Simulation summary

At the transition-state theory on HSE06-D3(BJ)//r²SCAN+rVV10 level, the reaction O-Mn(C5H5)* + NH3 → O-Mn(NH2)* + CpH (co-reactant's ligand exchange; following O-H* + MnCp2 → O-Mn(C5H5)* + CpH; the grafted Mn is bonded to one O and one OH of the surface) on α-cristobalite SiO2(101) with 4.9 single silanols per nm² (1.63 nm² cell) (remark: r2SCAN+rVV10 missed its lab check on barriers; the products lie above the transition state; the reference surface isn't in its lowest form) shows a log10 of the rate constant in s⁻¹ from the adsorbed state at 400 °C of 3.0.